aluminum nitride, sulfur on the nitrogen site adjacent to titanium on the aluminum site, charge 0, spin 1, about C3v symmetry, nucleus: N with 3 Al at 1.84 to 1.86 Å and 1 Ti at 2.04 Å, 2.04 Å from the atom with the most spin, mean of 3 alike | HSE06 | nitrogen-14 hyperfine interaction tensor eigenvalue closest to zero -0.11 MHz | ¹⁴N HFC principal value Aii (second largest in magnitude) -2.34 MHz | largest-magnitude principal value of the ¹⁴N hyperfine tensor -2.95 MHz | core polarisation term of the ¹⁴N isotropic HFCC -0.11 MHz